First-principles data

W3SeO12 [R-3] by SevenNet-l3i5 (machine-learned potential) => shear modulus (Hill average) 95.64 GPa, Young's modulus (Hill average) 202.6 GPa, highest zone-centre vibration of the computed cell 1055 cm⁻¹, energy of mixing from WO3 and SeO3 in the R-3c structure 11.94 meV/atom, Poisson's ratio (Hill average) 0.059, longitudinal speed of sound in a polycrystal 5.489 km/s
SrCa3Ag8 [C2] by PET-OMAD-S (machine-learned potential) => shear modulus (Hill average) 19.31 GPa, Young's modulus (Hill average) 51.69 GPa, highest zone-centre vibration of the computed cell 198.1 cm⁻¹, energy of mixing from CaAg2 and SrAg2 in the Imma structure 3.883 meV/atom, Poisson's ratio (Hill average) 0.338, longitudinal speed of sound in a polycrystal 3.488 km/s
tetragonal Co2CaB2N [I4/mmm] by PET-OMat-S (machine-learned potential) => shear modulus (Hill average) 82.77 GPa, Young's modulus (Hill average) 214.8 GPa, elastic constant C11 243.7 GPa, elastic constant C12 145.1 GPa, elastic constant C13 122.6 GPa, elastic constant C33 331.0 GPa
V4AuC2S [P-6m2] by SevenNet-0 (machine-learned potential) => shear modulus (Hill average) 59.64 GPa, Young's modulus (Hill average) 162.2 GPa, elastic constant C11 241.5 GPa, elastic constant C12 141.9 GPa, elastic constant C13 168.8 GPa, elastic constant C33 341.5 GPa
tetragonal SnV8 [I4/mmm] by PET-OMat-S (machine-learned potential) => shear modulus (Hill average) 47.88 GPa, Young's modulus (Hill average) 130.4 GPa, elastic constant C11 216.5 GPa, elastic constant C12 124.9 GPa, elastic constant C13 124.6 GPa, elastic constant C33 235.6 GPa
tetragonal Ga2CdSiAs4 [I-42m] by PET-OMat-S (machine-learned potential) => shear modulus (Hill average) 32.97 GPa, Young's modulus (Hill average) 83.22 GPa, elastic constant C11 89.88 GPa, elastic constant C12 42.72 GPa, elastic constant C13 43.53 GPa, elastic constant C33 85.14 GPa
orthorhombic Zn5ScLu5Si [Cmm2] by MACE-MPA-0 (machine-learned potential) => shear modulus (Hill average) 32.18 GPa, Young's modulus (Hill average) 83.15 GPa, highest zone-centre vibration of the computed cell 237.0 cm⁻¹, energy of mixing from Sc6Zn5Si and Lu6Zn5Si in the Cmmm structure 2.985 meV/atom, Poisson's ratio (Hill average) 0.292, longitudinal speed of sound in a polycrystal 3.568 km/s
tetragonal Zn2HgCdS4 [I-4] by r2SCAN meta-GGA => shear modulus (Hill average) 24.50 GPa, Young's modulus (Hill average) 65.73 GPa, highest zone-centre vibration of the computed cell 318.1 cm⁻¹, energy of mixing from HgZnS2 and CdZnS2 in the I-42d structure -0.110 meV/atom, Poisson's ratio (Hill average) 0.341, longitudinal speed of sound in a polycrystal 4.376 km/s
tetragonal AuAgRh2Ba4N2 [I4/mmm] by PET-OMat-S (machine-learned potential) => shear modulus (Hill average) 26.60 GPa, Young's modulus (Hill average) 68.84 GPa, highest zone-centre vibration of the computed cell 704.2 cm⁻¹, energy of mixing from Ba2RhAgN and Ba2RhAuN in the P4/mmm structure 0.015 meV/atom, Poisson's ratio (Hill average) 0.294, longitudinal speed of sound in a polycrystal 3.614 km/s
tetragonal Rh3W [I4/mmm] by MACE-MPA-0 (machine-learned potential) => shear modulus (Hill average) 162.4 GPa, Young's modulus (Hill average) 414.8 GPa, elastic constant C11 468.2 GPa, elastic constant C12 238.0 GPa, elastic constant C13 222.3 GPa, elastic constant C33 489.5 GPa
monoclinic Cu6Zn2Au3 [C2/m] by PET-OMat-S (machine-learned potential) => shear modulus (Hill average) 29.54 GPa, Young's modulus (Hill average) 82.32 GPa, highest zone-centre vibration of the computed cell 192.6 cm⁻¹, energy of mixing from Au3Cu8 and Au3Zn8 in the C2/m structure -31.13 meV/atom, Poisson's ratio (Hill average) 0.393, longitudinal speed of sound in a polycrystal 3.755 km/s
monoclinic GaAgP2S6 [C2] by PET-OMat-S+D3(BJ) (machine-learned potential) => shear modulus (Hill average) 14.42 GPa, Young's modulus (Hill average) 37.47 GPa, Poisson's ratio (Hill average) 0.299
monoclinic PbBi7Ru4 [Cm] by PET-MAD-S 1.6 (machine-learned potential) => shear modulus (Hill average) 56.94 GPa, Young's modulus (Hill average) 142.8 GPa, highest zone-centre vibration of the computed cell 209.2 cm⁻¹, Poisson's ratio (Hill average) 0.254, longitudinal speed of sound in a polycrystal 3.801 km/s, transverse speed of sound in a polycrystal 2.183 km/s
cubic MoMgBa2O6 [Fm-3m] by HSE06 hybrid DFT => shear modulus (Hill average) 80.68 GPa, Young's modulus (Hill average) 201.6 GPa, elastic constant C11 213.9 GPa, elastic constant C12 94.32 GPa, elastic constant C44 98.62 GPa, Poisson's ratio (Hill average) 0.249
orthorhombic La2Sr2O5 [Cmce] by DFT (PBEsol) => shear modulus (Hill average) 47.67 GPa, Young's modulus (Hill average) 125.0 GPa, Poisson's ratio (Hill average) 0.312, longitudinal speed of sound in a polycrystal 5.243 km/s, transverse speed of sound in a polycrystal 2.743 km/s
ScAsO3 [R3m] by SevenNet-0 (machine-learned potential) => shear modulus (Hill average) 26.80 GPa, Young's modulus (Hill average) 72.13 GPa, elastic constant C11 151.4 GPa, elastic constant C12 86.89 GPa, elastic constant C13 45.59 GPa, elastic constant C33 88.76 GPa